Simulation summary

O₂Si≡Si• centre near the SiO₂/Si(111) interface, 1.4 Å into the amorphous SiO2 from interface 1, total charge 0, reaction: Si• + NH3 → Si-NH2 + H by RPBE (remark: one path at one site in one model; the released atom ends up bonded, not free; an end point may not be fully relaxed; the path dips below its end; not checked against measurements) → ΔEFS vs. DB⁰ + NH₃(g) -0.03 eV